Crystal & Space group & Case & Functional & Lattice parameter a [Å] & Unit cell dimension c [Å] & d_avg (doped site to nearest atom) [Å] & ΔV/V (per-atom volumes) [%] \\
\hline
Si₃CGe₂ & P3m1, #156 & boron substitutional on carbon (B_C), at a (0001) biaxial strain of +2.25% (ordered structure's axes), site fraction 1/4 & PBEsol & 3.724 & 9.080 & 1.990 & 0.953 \\